1. Co₃PtAl₄ (P4/mmm, No. 123): r²SCAN Pt 5d electron count per atom (filled states) 9.0, centroid of the occupied Pt 5d PDOS (EF = 0) -4.77 eV, Co 3d electron count per atom (filled states) 8.1, centroid of the occupied Co 3d PDOS (EF = 0) -2.11 eV, Al 3p electron count per atom (filled states) 2.3, centroid of the occupied Al 3p PDOS (EF = 0) -4.67 eV
2. K₂ZrS₃ (Cmcm, No. 63): r2SCAN+rVV10 K 3p electron count per atom (filled states) 6.0, VBM-referenced center of mass of the occupied K 3p partial DOS -13.23 eV, Zr 4d electron count per atom (filled states) 2.7, S 3p electron count per atom (filled states) 4.9, VBM-referenced center of mass of the occupied S 3p partial DOS -1.73 eV
3. SrYPd₂ (P4/mmm, No. 123): r²SCAN Y 4d electron count per atom (filled states) 2.0, centroid of the occupied Y 4d PDOS (EF = 0) -2.51 eV, Pd 4d electron count per atom (filled states) 9.5, centroid of the occupied Pd 4d PDOS (EF = 0) -3.10 eV
4. KAgHgBr₄ (P2₁/m, No. 11): r2SCAN+rVV10 K 3p electron count per atom (filled states) 6.0, VBM-referenced center of mass of the occupied K 3p partial DOS -12.65 eV, Ag 4d electron count per atom (filled states) 9.9, VBM-referenced center of mass of the occupied Ag 4d partial DOS -2.00 eV, Hg 5d electron count per atom (filled states) 10, VBM-referenced center of mass of the occupied Hg 5d partial DOS -6.06 eV
5. ZrCo₄Sn₆ (I-42m, No. 121): r²SCAN Zr 4d electron count per atom (filled states) 3.0, centroid of the occupied Zr 4d PDOS (EF = 0) -2.48 eV, Co 3d electron count per atom (filled states) 8.1, centroid of the occupied Co 3d PDOS (EF = 0) -1.87 eV, Sn 5s electron count per atom (filled states) 1.4, centroid of the occupied Sn 5s PDOS (EF = 0) -8.03 eV
6. Mg₈IrBi₂ (C2/m, No. 12): r²SCAN Ir 5d electron count per atom (filled states) 8.8, centroid of the occupied Ir 5d PDOS (EF = 0) -2.69 eV, Bi 6s electron count per atom (filled states) 1.9, centroid of the occupied Bi 6s PDOS (EF = 0) -11.76 eV, Bi 6p electron count per atom (filled states) 4.8, centroid of the occupied Bi 6p PDOS (EF = 0) -3.33 eV
7. La₂Pd₃AuGe₄ (P-4m2, No. 115): r²SCAN Au 5d electron count per atom (filled states) 9.5, centroid of the occupied Au 5d PDOS (EF = 0) -5.13 eV, Ge 4s electron count per atom (filled states) 1.4, centroid of the occupied Ge 4s PDOS (EF = 0) -8.76 eV, Ge 4p electron count per atom (filled states) 2.8, centroid of the occupied Ge 4p PDOS (EF = 0) -3.12 eV
8. C₉H₇AgBF₄N₇ (P2₁/m, No. 11): r2SCAN+rVV10 N 2p electron count per atom (filled states) 3.3, VBM-referenced center of mass of the occupied N 2p partial DOS -5.48 eV, H 1s electron count per atom (filled states) 0.7, VBM-referenced center of mass of the occupied H 1s partial DOS -7.22 eV, F 2p electron count per atom (filled states) 5.6, VBM-referenced center of mass of the occupied F 2p partial DOS -4.96 eV
9. NiMn₂SnO₆ (P1, No. 1): r2SCAN+U Sn 5p electron count per atom (filled states) 0.9, VBM-referenced center of mass of the occupied Sn 5p partial DOS -5.45 eV, O 2p electron count per atom (filled states) 5.1, VBM-referenced center of mass of the occupied O 2p partial DOS -4.02 eV
10. Sc₄O₄S₃ (Amm2, No. 38): r²SCAN Sc 3d electron count per atom (filled states) 1.3, VBM-referenced center of mass of the occupied Sc 3d partial DOS -4.10 eV, O 2p electron count per atom (filled states) 4.9, VBM-referenced center of mass of the occupied O 2p partial DOS -4.10 eV, S 3p electron count per atom (filled states) 4.5, VBM-referenced center of mass of the occupied S 3p partial DOS -3.02 eV
11. TlPrMo₂O₈ (Pbcn, No. 60): r²SCAN Mo 4d electron count per atom (filled states) 3.4, VBM-referenced center of mass of the occupied Mo 4d partial DOS -3.99 eV, O 2p electron count per atom (filled states) 4.7, VBM-referenced center of mass of the occupied O 2p partial DOS -2.27 eV
12. Hf₅ZrCo₆ (Immm, No. 71): r²SCAN Hf 5d electron count per atom (filled states) 3.2, centroid of the occupied Hf 5d PDOS (EF = 0) -2.61 eV, Zr 4d electron count per atom (filled states) 3.2, centroid of the occupied Zr 4d PDOS (EF = 0) -2.55 eV, Co 3d electron count per atom (filled states) 7.7, centroid of the occupied Co 3d PDOS (EF = 0) -2.51 eV
13. Ni₃CuGe (Cmcm, No. 63): r²SCAN Ge 4p electron count per atom (filled states) 3.2, centroid of the occupied Ge 4p PDOS (EF = 0) -4.94 eV
14. AcBiOSe₂ (P4/nmm, No. 129): r2SCAN+rVV10 Bi 6s electron count per atom (filled states) 1.9, VBM-referenced center of mass of the occupied Bi 6s partial DOS -10.33 eV, Bi 6p electron count per atom (filled states) 2.1, VBM-referenced center of mass of the occupied Bi 6p partial DOS -3.04 eV, Ac 6d electron count per atom (filled states) 1.2, VBM-referenced center of mass of the occupied Ac 6d partial DOS -2.22 eV
15. CoSb2F8 (C2/m): r2SCAN+U+rVV10 Co 3d electron count per atom (filled states) 7.1, VBM-referenced center of mass of the occupied Co 3d partial DOS -2.29 eV, Sb 5s electron count per atom (filled states) 1.7, VBM-referenced center of mass of the occupied Sb 5s partial DOS -5.69 eV, Sb 5p electron count per atom (filled states) 1.2, VBM-referenced center of mass of the occupied Sb 5p partial DOS -4.21 eV
16. LaAlO₃ (Cmcm, No. 63): r²SCAN O 2p electron count per atom (filled states) 5.0, VBM-referenced center of mass of the occupied O 2p partial DOS -1.51 eV
17. MnPt4 (I4/m): r²SCAN Mn 3d electron count per atom (filled states) 5.5, centroid of the occupied Mn 3d PDOS (EF = 0) -3.01 eV, Pt 5d electron count per atom (filled states) 9.0, centroid of the occupied Pt 5d PDOS (EF = 0) -3.43 eV
18. CrRuZn (I4mm, No. 107): r²SCAN Cr 3d electron count per atom (filled states) 5.1, centroid of the occupied Cr 3d PDOS (EF = 0) -2.36 eV, Ru 4d electron count per atom (filled states) 7.6, centroid of the occupied Ru 4d PDOS (EF = 0) -2.76 eV, Zn 3d electron count per atom (filled states) 9.9, centroid of the occupied Zn 3d PDOS (EF = 0) -7.46 eV
19. LiNb₃O₈ (C2/c, No. 15): r²SCAN Nb 4d electron count per atom (filled states) 2.5, VBM-referenced center of mass of the occupied Nb 4d partial DOS -3.44 eV, O 2p electron count per atom (filled states) 4.8, VBM-referenced center of mass of the occupied O 2p partial DOS -2.09 eV
20. CaAu₄In₅ (C2/m, No. 12): r²SCAN Au 5d electron count per atom (filled states) 9.6, centroid of the occupied Au 5d PDOS (EF = 0) -5.03 eV, In 5s electron count per atom (filled states) 1.3, centroid of the occupied In 5s PDOS (EF = 0) -5.49 eV, In 5p electron count per atom (filled states) 2.1, centroid of the occupied In 5p PDOS (EF = 0) -3.51 eV
21. Sr2NiSn6 (P-3m1): r²SCAN Ni 3d electron count per atom (filled states) 9.0, centroid of the occupied Ni 3d PDOS (EF = 0) -1.98 eV, Sn 5s electron count per atom (filled states) 1.6, centroid of the occupied Sn 5s PDOS (EF = 0) -7.14 eV, Sn 5p electron count per atom (filled states) 2.8, centroid of the occupied Sn 5p PDOS (EF = 0) -2.90 eV
22. CsS2AtO8 (C2/m): r²SCAN O 2p electron count per atom (filled states) 4.8, VBM-referenced center of mass of the occupied O 2p partial DOS -3.09 eV
23. Heusler Ni₂HfAl (Fm-3m, No. 225): r²SCAN Ni 3d electron count per atom (filled states) 8.8, centroid of the occupied Ni 3d PDOS (EF = 0) -2.30 eV, Hf 5d electron count per atom (filled states) 3.2, centroid of the occupied Hf 5d PDOS (EF = 0) -3.09 eV, Al 3p electron count per atom (filled states) 2.6, centroid of the occupied Al 3p PDOS (EF = 0) -3.49 eV
24. Rb₃TaCl₇ (P4/mbm, No. 127): r2SCAN+rVV10 Rb 4p electron count per atom (filled states) 6.0, VBM-referenced center of mass of the occupied Rb 4p partial DOS -11.46 eV, Ta 5d electron count per atom (filled states) 3.4, Cl 3p electron count per atom (filled states) 5.5, VBM-referenced center of mass of the occupied Cl 3p partial DOS -4.28 eV
25. Rb2TeSe2 (Cmc21): r2SCAN+rVV10 Se 4p electron count per atom (filled states) 4.8, VBM-referenced center of mass of the occupied Se 4p partial DOS -1.83 eV
26. NiPd3As2 (Ibam): r²SCAN Ni 3d electron count per atom (filled states) 8.8, centroid of the occupied Ni 3d PDOS (EF = 0) -2.45 eV, Pd 4d electron count per atom (filled states) 9.2, centroid of the occupied Pd 4d PDOS (EF = 0) -3.39 eV, As 4s electron count per atom (filled states) 1.7, centroid of the occupied As 4s PDOS (EF = 0) -12.24 eV
27. RbCdSnBr₅ (C2/c, No. 15): r2SCAN+rVV10 Rb 4p electron count per atom (filled states) 6.0, VBM-referenced center of mass of the occupied Rb 4p partial DOS -10.37 eV, Cd 4d electron count per atom (filled states) 10, VBM-referenced center of mass of the occupied Cd 4d partial DOS -8.35 eV, Sn 5s electron count per atom (filled states) 2.0, VBM-referenced center of mass of the occupied Sn 5s partial DOS -5.09 eV
28. La₁₂Al₅Sn (Immm, No. 71): r²SCAN Sn 5s electron count per atom (filled states) 1.4, centroid of the occupied Sn 5s PDOS (EF = 0) -7.05 eV, Sn 5p electron count per atom (filled states) 3.1, centroid of the occupied Sn 5p PDOS (EF = 0) -1.73 eV
29. Bi3O2(PO4)2 (P-1): r²SCAN Bi 6s electron count per atom (filled states) 1.7, VBM-referenced center of mass of the occupied Bi 6s partial DOS -7.93 eV, Bi 6p electron count per atom (filled states) 1.2, VBM-referenced center of mass of the occupied Bi 6p partial DOS -3.93 eV, P 3p electron count per atom (filled states) 1.0, VBM-referenced center of mass of the occupied P 3p partial DOS -5.15 eV
30. NdPtGe₂ (Immm, No. 71): r²SCAN Ge 4p electron count per atom (filled states) 2.8, centroid of the occupied Ge 4p PDOS (EF = 0) -3.45 eV
31. Ag5Pd2F12 (P-1): r²SCAN Ag 4d electron count per atom (filled states) 9.8, VBM-referenced center of mass of the occupied Ag 4d partial DOS -1.35 eV, Pd 4d electron count per atom (filled states) 8.0, VBM-referenced center of mass of the occupied Pd 4d partial DOS -3.51 eV, F 2p electron count per atom (filled states) 5.6, VBM-referenced center of mass of the occupied F 2p partial DOS -4.30 eV
32. Sc₆Co₂Zn (Immm, No. 71): r²SCAN Sc 3d electron count per atom (filled states) 1.9, centroid of the occupied Sc 3d PDOS (EF = 0) -1.34 eV, Co 3d electron count per atom (filled states) 8.0, centroid of the occupied Co 3d PDOS (EF = 0) -1.77 eV, Zn 3d electron count per atom (filled states) 9.9, centroid of the occupied Zn 3d PDOS (EF = 0) -6.95 eV